compound	symmetry	functional	theoretical minimum direct band gap [eV]
ordered SrZr0.5Ti0.5O3	Pmm2, #25	PBE0+D3(BJ)	5.288